DFT results

crystal  system  theory  remark  (+2/+1) charge transition level above the VBM of amorphous Y₂O₃ [eV]
oxygen vacancy near the a-Y₂O₃/a-SiO₂ interface  a-SiO₂ side, 0.2 Å from interface 1, local coordination 2 Si + 1 Y  r²SCAN  one site in one model; a metastable level in HSE06; not converged with the cell's size; the same calculation in HSE06 missed its lab check  1.24